First-principles data

HSE06 on r2SCAN geometries run on a-InGaZnO (In:Ga:Zn = 5:1:3), In atom (bonded to 6 O; 3.00 Å from the defect) at an O vacancy holding one H (charge -1; as H on metal; the missing O was bonded to 1 In, 1 Ga and 1 Zn; nearest metals Zn at 1.5 Å, In at 2.1 Å, Ga at 2.5 Å, Zn at 3.3 Å and Zn at 3.4 Å) (remark: such values missed their lab check, which had only other elements; a learned potential made the glass; it may ionize in a larger cell; metals trap two of the electrons, and in HSE06 such forms are almost never as stable as charge +1; the sign means little, as η is near 1) finished: ¹¹⁵In NQCC (C_Q) = 114 MHz
LAK on r2SCAN geometries run on a-InZnO (In:Zn = 1:2), In atom (bonded to 5 O and 1 H; to 6 O without the defect; 2.02 Å from the defect) at interstitial H (charge -1; as H on metal; nearest metals Zn at 1.8 Å, In at 2.0 Å, In at 2.1 Å, Zn at 2.9 Å and Zn at 2.9 Å) (remark: such values missed their lab check, which had only other elements; a learned potential made the glass; usually not the lowest form at this charge; includes a lasting rearrangement of the glass) finished: ¹¹⁵In NQCC (C_Q) = -181 MHz